First-principles data

Compound & Symmetry & Case & Theory & Trap level E_t − E_v (-2/-3) [eV] & Trap depth E_c − E_t (-2/-3) [eV] \\
\hline
tetragonal Ta₂RuPtSn₂ & No. 122 & N_Sn defect & r2SCAN with HSE06 band edges & 1.05 & 0.39 \\